hafnium silicate (HfSiO4) [I41/amd, No. 141], vanadium-for-hafnium substitution, total magnetization (μB): 2 for q = -1, 3 for q = -2
functional: HSE
remark: such barriers missed their lab check, and real ones can be far lower
E_b (Marcus), electron capture, q = -1: 0.14 eV

bare m-HfO2(-111) surface, surface O atom (bonded to 2 Hf, and to S of the adsorbate; 0.2 Å above the adsorbate-free surface's top heavy atom) beside reacted SOCl2 (split into ClOS (on Hf and O) and Cl (on Hf)), at a coverage of 0.76/nm²
functional: r2SCAN on r2SCAN+rVV10 geometries
remark: other products may be lower
initial-state Bader charge of O (no core hole): -1.34 e
Bader charge on core-ionised O, counting the hole's positive charge: -0.81 e

Pca2₁ ZrO2 with 6.25% Nd on cation sites, compensated by vacancies on 1.56% of O sites, (001) film, 0% biaxial strain, one Zr30Nd2O63 SQS, lowest-barrier unconstrained switching path found, 32 f.u.
functional: r2SCAN+rVV10
remark: 4f levels left out
transition-state volume per cation: 34.56 Å3
computed band-gap energy (at the transition state): 3.86 eV

diamond-cubic Ge [Fd-3m], interstitial F next to interstitial O, at the measured lattice, charge +1, Cs symmetry, local vibrational mode: the 3rd highest of 4, mainly a stretch of Ge-F
functional: GGA-PBEsol
harmonic mode frequency ω (64-site supercell, Brillouin zone sampled at one point): 435 cm⁻¹

GaN [P63mc], ordered alloy with Al on 1 of 8 Ga sites, wurtzite structure, neutral Ga7AlN8 cell of symmetry P3m1, in tension along [0001], other stresses relaxed
functional: r²SCAN
d(Ga–N) of the most stretched bond at tensile strain ε = 0%: 1.960 Å
d(Ga–N) of the most stretched bond at tensile strain ε = 1%: 1.971 Å
d(Ga–N) of the most stretched bond at tensile strain ε = 2.5%: 1.989 Å
d(Ga–N) of the most stretched bond at tensile strain ε = 5%: 2.024 Å
d(Ga–N) of the most stretched bond at tensile strain ε = 7.5%: 2.070 Å
d(Ga–N) of the most stretched bond at tensile strain ε = 10%: 2.124 Å

a-InGaZnO4 (6.9 OH/nm²), band of the Hf-O stretch of O bonded to Hf and two Zn (mixed with the symmetric Zn-O stretch of O bonded to Hf and two Zn; one mode per cell) at the reacting site after the step O-H* + O-HfCl3* → (O)2HfCl2* + HCl (earlier: HfCl4 binds at O-H and loses Cl as HCl), cell area 1.2 nm²
functional: GGA-PBEsol
remark: such values missed their lab check in r2SCAN+rVV10; one small patch, and a learned potential made the glass; the product may have lower forms
harmonic frequency: 692 cm⁻¹

N2 adsorbed on fluorinated anatase TiO2(101), with 5.2 terminal F and 5.2 bridging F per nm², coverage 0.86 per nm², intact
functional: r2SCAN+rVV10
substrate deformation energy E_def,sub: 0.00 eV
adsorbate contribution to the deformation energy: 0.00 eV
interaction energy of adsorbate and substrate frozen in their adsorbed geometries: -0.13 eV
dispersion component of the adsorption energy from the nonlocal correlation functional: -0.09 eV
adsorption-induced change in zero-point energy: 0.02 eV
highest harmonic vibrational frequency of the adsorbate: 2429 cm⁻¹

vanadium nitride (VN) [P-6m2, No. 187], manganese diffusing by the vacancy mechanism, N sublattice, paired with V_N, rich limits at the elemental references or the onset of spontaneous vacancy formation, other compounds not considered
functional: PBEsol on r2SCAN geometries
remark: the same calculation in r2SCAN missed its lab check; a lower path may be missing; diffusion in real samples may be far faster
activation energy for diffusion including vacancy formation in the vanadium-rich limit: 3.96 eV
activation energy for diffusion including vacancy formation in the nitrogen-rich limit: 6.72 eV

P42/nmc tetragonal ZrO2, Ga on 6.25% of cation sites, compensating O vacancies on 1.56% of O sites, epitaxial constraint: polar phase (111), biaxial strain -1%, orientation of lowest energy for this phase, 1 SQS, Zr30Ga2O63
functional: r²SCAN
remark: the same calculation in r2SCAN+rVV10 missed its lab check; the polar phase is strongly distorted
total energy relative to the ferroelectric orthorhombic (Pca2_1) film: -6.7 meV per formula unit

tetragonal rutile tin dioxide, Zn_{Sn}–H_{i} pair, charge-state-specific ground-state geometry
functional: HSEsol
remark: not checked against measurements
relaxation volume of the defect with charge 0: 3.2 Å3

amorphous In-Ga-Zn oxide (In:Ga:Zn = 5:1:3), O atom (bonded to 2 In and 2 Zn; to 1 In and 2 Zn without the defect; 3.49 Å from the defect) at an O vacancy with one H 3.0 Å away (charge -1; as H on metal; the missing O was bonded to 1 Ga and 2 Zn; the metals nearest to the vacant site are Ga at 1.6 Å, Zn at 1.7 Å, Zn at 2.0 Å, Zn at 3.0 Å and Zn at 3.2 Å)
functional: r²SCAN
remark: not checked against measurements; a learned potential made the glass; it may ionize in a larger cell; metals trap two of the electrons, and in HSE06 such forms are almost never as stable as charge +1; without the cell's charged background, about 0.2 eV higher per unit of positive charge; with the core hole its sign may differ
initial-state O 1s binding energy relative to the average for oxygen in the defect-free film: -0.46 eV
ΔE_B(O 1s, initial state) with respect to the same site in the defect-free cell: 0.12 eV

amorphous In-Ga-Zn oxide (In:Ga:Zn = 3:2:1), O atom (bonded to 1 In and 2 Ga; 2.98 Å from the defect) at an O vacancy (charge +2; the missing O was bonded to 1 In, 1 Ga and 1 Zn; nearest metals Ga at 2.1 Å, Zn at 2.1 Å, In at 2.2 Å, Ga at 3.1 Å and Ga at 3.3 Å)
functional: r²SCAN
remark: such values missed their lab check; a learned potential made the glass
¹⁷O C_Q: 4.41 MHz
EFG asymmetry parameter η: 0.80

m-zirconia, N_{O}–N_{O} pair, charge +2, spin 1, on the O site with 3 Zr at a mean 2.09 Å and the O site with 3 Zr at a mean 2.09 Å, about C1 symmetry, nucleus: Zr with 6 O at 2.03 to 2.31 Å and 1 N at 2.35 Å, 3.13 Å from the atom with the most spin
functional: r2SCAN on HSE06 geometries
remark: the ground state is unsure
quadrupole interaction constant eQV_zz/h for zirconium-91: -30.0 MHz
∫(ρ↑ − ρ↓) dV over the atom's Voronoi cell: 0.054 electrons

a shorted capacitor of polar (Pca21) Hf0.5Zr0.5O2 (111) between Pt(111) electrodes, 6 cation planes thick, ordered alloy, fcc Pt strained to fit the film, abrupt single-domain model, polarization counted from cubic fluorite, polarized from bottom to top, with one O vacancy just under cation plane 3 from the bottom (by its place in the cubic fluorite), on a site that is threefold in the bulk, one per 45 Å², neutral cell, planes counted from the interface that the polarization points away from
functional: r2SCAN+rVV10
remark: not checked against measurements; an electrode reconstructed; the defect may be spread over several sites
N(E_F) in cation plane 1: 0.046 per eV per cation
N(E_F) in cation plane 2: 0.0029 per eV per cation
N(E_F) in cation plane 3: 0.00013 per eV per cation
N(E_F) in cation plane 4: 0.00013 per eV per cation
N(E_F) in cation plane 5: 0.0025 per eV per cation
N(E_F) in cation plane 6: 0.042 per eV per cation

gaseous ZnCl(O2CH), name: chloro(formato)zinc
functional: G0W0@ωB97X-D3(BJ)//ωB97X-D3(BJ)
remark: not checked against measurements
vertical ionization energy from occupied level 14 (counted from the HOMO, degenerate levels as one): 24.7 eV
vertical ionization energy from occupied level 15 (counted from the HOMO, degenerate levels as one): 31.3 eV
vertical ionization energy from occupied level 16 (counted from the HOMO, degenerate levels as one): 34.4 eV

the reaction O3* → O2* + O* on Rh(111) precovered with 9.9 CO per nm², 1.01 nm² cell
functional: r2SCAN+rVV10//rev-vdW-DF2
remark: the same calculation in rev-vdW-DF2 missed its lab check on clean surfaces' barriers; it may split as it lands; the slab's lower magnetic state isn't used
forward activation barrier from the adsorbed reactant: 0.02 eV

gaseous BaH, name: barium monohydride
functional: binary-encounter-Bethe (BEB) theory on G0W0 levels//ωB97X-D3(BJ)
remark: this method missed its lab check; too low, as an outer core shell is left out
total electron-impact ionization cross section at the peak: 9.18 Å²

the reaction SiH2Cl2* → SiHCl2* + H* on Si-terminated PtSi(011) (axes b < a < c) precovered with 17.7 Pt per nm², 1.58 nm² cell
functional: rev-vdW-DF2
remark: this method missed its lab check on clean surfaces' barriers; it binds differently on the clean surface
E_TS(covered) − E_TS(clean), both relative to the gas phase: -0.59 eV

reaction Al(C2H5)3(g) + RuO4(g) → RuAl(s) + 3/2 C2H4(g) + 3/2 C2H6(g) + 2 O2(g)
functional: CCSD(T) with measured sublimation enthalpies and rev-vdW-DF2's formation energy of the solid
ΔH_rxn(298 K): 0.96 eV

(0001)-oriented β-Si3N4 with surface concentrations of 6.0 × 10¹⁴ NH2/cm² and 6.0 × 10¹⁴ NH/cm², C atom (in a molecule with no bond to the surface; bonded to 2 C and Si) of intact adsorbed SiPh(OMe)3, at a coverage of 0.67/nm²
functional: r2SCAN ΔSCF on r2SCAN+rVV10 geometries
remark: not checked against measurements
initial-state part of the C 1s shift (relative to C bonded to 2 C and Si in gaseous SiPh(OMe)3): 0.08 eV

silicon (Si) [Fd-3m, No. 227], Au at an Si lattice site, negative Frank partial (vacancy type),, Burgers vector 1/3⟨111⟩, line along ⟨110⟩, fault plane (111), core structure: 5/7 ring, with every atom fourfold, one defect per 15.4 Å of line
functional: r²SCAN
remark: this method missed its lab check
E_b to the dislocation (E_b > 0 attractive), E_F − E_VBM = 0.15 eV: 2.05 eV
E_b to the dislocation (E_b > 0 attractive), E_F − E_VBM = 0.54 eV: 2.31 eV

bare (110)-oriented tantalum surface, ordered monolayer of the thiol C6HF5S (R-SH → RS* + ½ H2, R = pentafluorophenyl), 3.72 molecules per square nanometre, with 2 in the computational cell
functional: optB88-vdW on rev-vdW-DF2 geometries
remark: this kind of calculation missed its lab check; such changes were mostly too negative; noisy by about 0.05 eV; a packing with broken molecules is lower, so the layer may not last
WF shift vs. uncoated substrate: -0.24 eV

Hf-O bond of Hf(OH)3-OZr(OH)3 (model cluster of doped or mixed HfO2) cleaved in water by HF, 3 additional explicit water molecules, 1 M etchant, pathway in which the metal first binds the incoming group
functional: B3LYP-D4/C-PCM
remark: this method missed its lab check; the metal has fewer neighbors than in many solids, so may react far more easily than its film; the metal may hold too few waters; ωB97M-V's barriers on metals are below measured ones; forms with a further bridge, which can be much lower, were left out
ΔG(lower → upper point) at T = 25 °C using the barrier-determining pair from ωB97M-V: 43.9 kJ mol⁻¹

a-InGaZnO (In:Ga:Zn = 2:1:2), O atom (bonded to 3 In at 2.04 to 2.14 Å), defect-free quenched configuration #5
functional: r2SCAN with semicore states
remark: such values missed their lab check; a learned potential made the glass
¹⁷O C_Q: 2.33 MHz